Simulation summary

ScNa2RbCl6 in C2, #5 by r²SCAN+rVV10 => nearest-neighbour bond length d(Sc–Cl) 2.50 Å, nearest-neighbour bond length d(Na–Cl) 2.75 Å, nearest-neighbour bond length d(Rb–Cl) 3.28 Å
Ir4Lu5Ge10 in P4/mbm, #127 by r2SCAN => Ge–Ge nearest-neighbor distance 2.43 Å, nearest-neighbour bond length d(Ir–Ge) 2.44 Å, nearest-neighbour bond length d(Lu–Ge) 2.87 Å
Ti3Zr3SiAs2 in P-62m, #189 by r2SCAN => nearest-neighbour bond length d(Ti–Si) 2.53 Å, nearest-neighbour bond length d(Ti–As) 2.70 Å, nearest-neighbour bond length d(Zr–Si) 2.83 Å
LaPdAuSn2 in P21/m by r2SCAN => nearest-neighbour bond length d(Pd–Sn) 2.65 Å, nearest-neighbour bond length d(Au–Sn) 2.67 Å, nearest-neighbour bond length d(La–Pd) 3.30 Å
Cs2(N3)Cl in P4/mbm by r²SCAN+rVV10 => N–N nearest-neighbor distance 1.18 Å, nearest-neighbour bond length d(Cs–N) 3.18 Å, nearest-neighbour bond length d(Cs–Cl) 3.61 Å
AuCuIr in P4/nmm, #129 by r2SCAN => Ir–Ir nearest-neighbor distance 2.64 Å, nearest-neighbour bond length d(Ir–Cu) 2.66 Å, nearest-neighbour bond length d(Cu–Au) 2.72 Å
Pu2K3O7 in Cmc21, #36 by r²SCAN+U => nearest-neighbour bond length d(Pu–O) 1.90 Å, nearest-neighbour bond length d(K–O) 2.63 Å
AcPdP in P-6m2 by r2SCAN => nearest-neighbour bond length d(Pd–P) 2.51 Å, nearest-neighbour bond length d(Ac–Pd) 3.27 Å
Ba5Cu in Cm by r2SCAN => nearest-neighbour bond length d(Ba–Cu) 3.25 Å, Ba–Ba nearest-neighbor distance 4.24 Å
AgPtHf4 in P4/mmm, #123 by r2SCAN => nearest-neighbour bond length d(Hf–Pt) 2.86 Å, nearest-neighbour bond length d(Hf–Ag) 3.00 Å
NHS2O4F2 in P21, #4 by r²SCAN+rVV10 => nearest-neighbour bond length d(N–H) 1.03 Å, nearest-neighbour bond length d(S–O) 1.41 Å, nearest-neighbour bond length d(S–F) 1.55 Å
In2CoSe4 in I-42m, #121 by r²SCAN+rVV10 => nearest-neighbour bond length d(Co–Se) 2.41 Å, nearest-neighbour bond length d(In–Se) 2.60 Å
Zn3CrHf4 in P4/mmm, #123 by r2SCAN => nearest-neighbour bond length d(Hf–Cr) 2.81 Å, nearest-neighbour bond length d(Hf–Zn) 2.84 Å
Rb4OIBr in Cmcm, #63 by r²SCAN+rVV10 => nearest-neighbour bond length d(Rb–O) 2.66 Å, nearest-neighbour bond length d(Rb–Br) 3.62 Å, nearest-neighbour bond length d(Rb–I) 3.62 Å
La4Ir2Br in R-3m by r²SCAN+rVV10 => nearest-neighbour bond length d(La–Ir) 2.85 Å, nearest-neighbour bond length d(La–Br) 3.38 Å
Pt3ThSi in I4mm, #107 by r2SCAN => nearest-neighbour bond length d(Pt–Si) 2.33 Å, nearest-neighbour bond length d(Th–Pt) 3.00 Å
AlMgCa2 in Fm-3m, #225 by r2SCAN => nearest-neighbour bond length d(Ca–Al) 3.30 Å, nearest-neighbour bond length d(Ca–Mg) 3.30 Å
GaZn3Au4 in I4/mmm, #139 by r2SCAN => nearest-neighbour bond length d(Au–Zn) 2.72 Å, nearest-neighbour bond length d(Au–Ga) 2.75 Å
NbCr4Ga in F-43m by r2SCAN => Cr–Cr nearest-neighbor distance 2.38 Å, nearest-neighbour bond length d(Cr–Ga) 2.81 Å, nearest-neighbour bond length d(Nb–Cr) 2.82 Å
Ga3In4CuBa2 in P-4m2, #115 by r2SCAN => nearest-neighbour bond length d(Cu–In) 2.73 Å, nearest-neighbour bond length d(In–Ga) 2.73 Å, nearest-neighbour bond length d(Ba–Ga) 3.61 Å
Sn3Ni2 in R-3c, #167 by r2SCAN => nearest-neighbour bond length d(Ni–Sn) 2.54 Å
Ga3Pt4Sr2Si in P-4m2, #115 by r2SCAN => nearest-neighbour bond length d(Pt–Ga) 2.50 Å, nearest-neighbour bond length d(Pt–Si) 2.50 Å, nearest-neighbour bond length d(Sr–Pt) 3.34 Å
VNi5Rh6 in Immm by r2SCAN => nearest-neighbour bond length d(Ni–Rh) 2.57 Å, nearest-neighbour bond length d(V–Rh) 2.57 Å
Y6NiI10 in P-1 by r²SCAN+rVV10 => nearest-neighbour bond length d(Y–Ni) 2.63 Å, nearest-neighbour bond length d(Y–I) 3.02 Å